First-principles data

We ran r2SCAN on orthorhombic ScMn6Fe6 [Immm] and found that its volume is 13.4 Å³/atom.